Crystal	Symmetry	Theory	Remark	Formation energy referenced to the P-3m1 phases of SrMgZn2Ga2 and SrMgAu2Ga2 [meV/atom]
SrMgZnAuGa2	C2/m	LDA	doubtful: it includes the strain energy of another functional's geometry	0.003